Calculated properties

- (110) AgO<sub>7</sub>Se<sub>2</sub>Ta surface in Cmcm, #63, terminated by O over a half-occupied layer of Ag, Se and 3 O, from the bulk band edges: HSE CBM depth below vacuum 3.3 eV
- bixbyite In<sub>2</sub>O<sub>3</sub> in Ia-3, #206, C-F pair (C<sub>O</sub>–F<sub>O</sub>): r²SCAN metastable charge-state transition level (+3/+4) referenced to the VBM 0.76 eV, metastable charge-state transition level (+2/+3) referenced to the VBM 1.60 eV, metastable charge-state transition level (+1/+2) referenced to the VBM 1.54 eV, metastable charge-state transition level (0/+1) referenced to the VBM 1.61 eV, metastable charge-state transition level (-1/0) referenced to the VBM 1.88 eV
- (131) FeO<sub>4</sub>Sb surface in Cmmm, #65, terminated by O over O and FeSb: r2SCAN+U surface formation energy 1.4 J/m²
- antiperovskite Sr3PbO in Pm-3m, (100) surface, ending in Sr2O over SrPb: r2SCAN+rVV10 WF 2.9 eV
- Br<sub>6</sub>PuSn in C2/m, #12: r2SCAN+rVV10 absolute value of the spin moment μ<sub>S</sub> at the Pu site (SOC included) 3.92 μB
- Ba4MgSi2N6 in Fddd, K on Ba's site, site 16g at 0.12 0.12 0.47: r2SCAN with HSE06 band edges (remark: further charges may be stable) luminescence band width at 300 K for capture of an electron by the defect with charge 0 0.50 eV
- CdGe<sub>0.25</sub>Si<sub>0.75</sub>P<sub>2</sub> in I-42d, #122, random mixed crystal: r²SCAN enthalpy of formation -0.3 eV/atom
- Ge<sub>2</sub>N<sub>2</sub>O in Cmc2<sub>1</sub>, #36, Al dopant on a Ge site (Al<sub>Ge</sub>): HSE (remark: further charges may be stable) charge-state transition level (-1/0) referenced to the VBM 1.02 eV, charge-state transition level (-1/0) under the CBM 3.41 eV
- Ca<sub>2</sub>HfO<sub>6</sub>Zr in P2<sub>1</sub>/c, #14, vacant Zr site (Va<sub>Zr</sub>), in the growth that favours it most: r2SCAN with HSE06 band edges formation energy (E<sub>F</sub> = E<sub>g</sub>/2) 2.49 eV
- (110) NiSi<sub>64</sub> surface in P-43m, #215, terminated by 16 Si over 16 Si and 16 Si, from the bulk band edges: r²SCAN ionization potential (IP) 5.3 eV
- Ag<sub>2</sub>S<sub>4</sub>SnZn in I-42m, #121, Zn-on-Ag antisite (Zn<sub>Ag</sub>), in the growth that favours it most: r2SCAN with HSE06 band edges (remark: further charges may be stable) defect formation energy at the valence band maximum (q = +1) -0.29 eV
- (100) SnYb surface in P4/mmm, #123, terminated by a half-occupied layer of Sn over Yb: r²SCAN surface formation energy 1.0 J/m²
- (101) K2NiF4-type CoO<sub>4</sub>Sr<sub>2</sub> surface, terminated by O over Sr: r²SCAN WF 4.4 eV
- Han purple (BaCuO<sub>6</sub>Si<sub>2</sub>) in I4/mmm, #139, (001) slab, terminated by a half-occupied layer of Ba over CuO<sub>4</sub>, from the bulk band edges: r²SCAN ionization potential (IP) 3.5 eV
- O<sub>8</sub>Pb<sub>2</sub>Ti<sub>3</sub> in C2/m, #12, vacant Pb site (Va<sub>Pb</sub>), in the growth that favours it most: r2SCAN+rVV10 with HSE06 band edges (remark: further charges may be stable) defect formation energy at the valence band maximum (q = +2) 2.38 eV, defect formation energy at the valence band maximum (q = 0) 2.96 eV, defect formation energy at the valence band maximum (q = -2) 3.33 eV
- KS<sub>5</sub>Ta in P2<sub>1</sub>/c, #14, O dopant on a S site (O<sub>S</sub>), site 4e at 0.2 0.22 0.81: HSE charge-state transition level (-2/0) referenced to the VBM 1.80 eV, charge-state transition level (-2/0) under the CBM 0.63 eV